formula, case, functional, remark, result
bare Si(001)-(2×1) surface with rebonded SB steps, "reaction SiCl2(g) → SiCl2* (addition to dangling bonds; the Si atom bridges the two sites) at two neighbouring rebonded atoms at a step's foot (bare Si and bare Si), periodic surface cell, 4.73 nm²", r2SCAN+rVV10, "this method missed its lab check on barriers; no saddle was found; the steps were kept buckled, though a level form with spins is lower in some methods", activation energy from the start of the reaction path 0.00 eV
pristine W(110), "reaction SiH3(NiPr2) → SiH3* + NiPr2* (SiH3(NiPr2) = (diisopropylamino)silane), simulation cell cross-section 1.13 nm²", RPBE//r2SCAN+rVV10, r2SCAN+rVV10 missed its lab check on barriers, activation barrier from the adsorbed state 1.33 eV; ETS relative to the separated reactants -0.71 eV
otherwise H-covered Si(001)-2×1, "reaction GeH3* + H* → GeH2* + H2(g) (elimination from an adsorbed fragment; the group's H leaves with the other site's H) at the two atoms of one dimer (Ge-GeH3 and Ge-H), 2.36 nm² cell", HSE06-D3(BJ)//r2SCAN+rVV10, "not checked against measurements; may be too high, as the path was followed without spin", barrier height 2.18 eV
β-Si3N4(0001) bearing 6.0 NH2 groups and 6.0 NH groups per nm², "reaction N-H* + Si2Cl6 → N-Si(SiCl3)Cl2* + HCl (first ligand exchange; SiCl3 = trichlorosilyl), periodic surface cell, 1.50 nm²", HSE06-D3(BJ)//r2SCAN+rVV10, r2SCAN+rVV10 missed its lab check on barriers, activation energy from the adsorbed state 0.71 eV; ETS relative to separated reactants -0.33 eV
amorphous SiO2 surface with 4.1 OH nm⁻², "etch step (*O)2Si(OH)2 + HCl(g) → (*O)SiCl(OH)2 + *OH (HCl breaking the Si-O back bond), starting geometry around one Si atom: Si-O bonds of 1.60, 1.63, 1.64 and 1.64 Å, in a cell of 1.45 nm²", HSE06-D3(BJ)//r2SCAN+rVV10, "r2SCAN+rVV10 missed its lab check on barriers; one patch of a glass that a learned potential made; one site of one small amorphous model; the surface is metastable, as it has a lower form", "activation energy from the adsorbed state 1.47 eV; transition state energy with respect to the separated reactants 1.11 eV; transition-state energy relative to the final state, ETS − EFS 1.11 eV; highest overall barrier between any state and a later state on the energy profile 1.47 eV"
H-covered 4H-SiC(000-1), "reaction Al(CH3)3(g) + H* → Al(CH3)2* + CH4(g) (exchange with a surface group; the two bonds swap partners) at a surface C atom, 0.98 nm² cell", rev-vdW-DF2//r2SCAN+rVV10, not checked against measurements, "activation energy from the adsorbed state 1.34 eV; TS energy relative to isolated reactants 0.88 eV; transition-state energy relative to the adsorbed products 1.73 eV; overall activation energy (maximum energy increase from any state to any later state, including desorption) 1.34 eV"
otherwise clean Ge(001)-2×1 under −3.0% in-plane strain, "reaction SiH2* → SiH* + H* (decomposition of an adsorbed fragment; the group's H moves to a surface Ge atom that is two bonds from its site) bridging the two atoms of one dimer (Ge and Ge), periodic surface cell, 2.41 nm²", HSE06-D3(BJ)//r2SCAN+rVV10, r2SCAN+rVV10 missed its lab check on barriers; the surface rearranged as it relaxed, "barrier height 1.59 eV; reverse barrier height Eb,rev 1.08 eV"
"amorphous Si2N2O with 1.7 NH2, 3.4 OH and 3.4 NH per nm²", "reaction O-H* + SnCl4 → O-SnCl3* + HCl, 1.18 nm² cell", r2SCAN+rVV10, this method missed its lab check on barriers; its edge-sharing tetrahedra may be unusually reactive; one patch of a glass that a learned potential made; the slab has a lower form, activation barrier from the adsorbed state 0.97 eV; ETS relative to the separated reactants -0.42 eV
a-Al2O3 with a surface OH coverage of 7.2 per nm², "reaction O-[C3H9Si]* + Mo(NtBu)2(NMe2)2 → O-Mo(NtBu)2(NMe2)* + [C3H9Si]NMe2 (Mo(NtBu)2(NMe2)2 = bis(tert-butylimido)bis(dimethylamido)molybdenum) at a full inhibitor layer of (dimethylamino)trimethylsilane (bound by SiMe3(NMe2) + H* → SiC3H9* + C2H7N; 2.7 per nm²), less one molecule per cell,, simulation cell cross-section 1.11 nm²", ωB97M-V//r2SCAN+rVV10, not checked against measurements; crowded by its periodic images; one patch of a glass that a learned potential made; the slab has a lower form, activation barrier from the adsorbed state 1.52 eV
amorphous Ta2O5 slab with a surface OH density of 4.7 nm⁻² after a single ligand exchange between Ru(EtCp)2 and O-H* giving O-Ru(EtCp)* and HEtCp, "reaction Ru(EtCp)* + H2 → RuH* + EtCpH, simulation cell cross-section 1.27 nm²", r2SCAN+rVV10, not checked against measurements; a lower path may exist; one patch of a glass that a learned potential made; the adsorbed molecule has a nearly broken bond; the saddle covers only part of the step; the slab has a lower form, activation barrier from the adsorbed state 1.35 eV
"GaN(10-10) fully covered by NH2 on the top Ga sites and H on the top N sites, one per site", "reaction N-H* + N-GaMe2* → (N)2GaMe* + CH4 (later ligand exchange; following N-H* + GaMe3 → N-GaMe2* + CH4; the grafted Ga is bonded to one N and one NH2 of the surface), periodic surface cell, 0.99 nm²", HSE06-D3(BJ)//r2SCAN+rVV10, r2SCAN+rVV10 missed its lab check on barriers; a lower path may exist, barrier height 1.84 eV
bare Ru(0001) surface, "reaction C5H5* + H* → CpH (ligand's removal by adsorbed hydrogen; following CpH → C5H5* + H*), periodic surface cell, 1.01 nm²", r2SCAN+rVV10, not checked against measurements, "barrier height 0.89 eV; barrier for the back reaction of the adsorbed products 0.25 eV; overall activation energy, largest rise from any state to a later one, with desorption included 3.31 eV"
"hydroxylated wurtzite ZnO(0001), with 5.6 bridging OH per nm²", "reaction O-H* + O-GaMe2* → (O)2GaMe* + CH4 (later ligand exchange; following O-H* + GaMe3 → O-GaMe2* + CH4; the grafted Ga is bonded to one O and one OH of the surface), 1.08 nm² cell", HSE06-D3(BJ)//r2SCAN+rVV10, r2SCAN+rVV10 missed its lab check on barriers; may be largely strain; the polar slab has an unscreened field, transition-state energy relative to an intermediate 1.18 eV; activation energy of the reverse reaction starting from an intermediate 0.92 eV
bare (100) face of TiN, "reaction BuCHCH2 → C6H11* + H* (by C-H scission, with the H going to the surface's N; BuCHCH2 = 1-hexene), simulation cell cross-section 1.16 nm²", rev-vdW-DF2//r2SCAN+rVV10, r2SCAN+rVV10 missed its lab check on barriers; crowded by its periodic images, activation barrier from the adsorbed state 1.15 eV
"hydroxylated monoclinic ZrO2(-111), with 4.5 bridging OH per nm²", "reaction O-H* + AlMe2Cl → O-AlMeCl* + CH4 (first ligand exchange), 1.33 nm² cell", ωB97M-V//r2SCAN+rVV10, r2SCAN+rVV10 missed its lab check on barriers; a lower path may exist, activation energy from the adsorbed state 0.80 eV; ETS relative to separated reactants -1.84 eV; barrier for the back reaction of the adsorbed products 1.78 eV
clean (110) surface of GaAs, "reaction Zn (adatom) + Ga (top layer) → Zn (top layer) + Ga (adatom) (an adatom's exchange into the top layer), periodic surface cell, 1.35 nm²", ωB97M-V//r2SCAN+rVV10, not checked against measurements, "barrier height 1.13 eV; reverse barrier height Eb,rev 1.08 eV"
MgF2 (110), "ligand transfer F* + Hhfac → hfac* + HF, which hands hfac to a top Mg atom (originally bonded to 5 F), 1.58 nm^2 surface supercell", HSE06-D3(BJ)//r2SCAN+rVV10, r2SCAN+rVV10 missed its lab check on barriers; a lower path may exist; the products lie above the transition state; the saddle covers only part of the step, activation energy from the initial state 0.40 eV; transition state energy with respect to the separated reactants -0.86 eV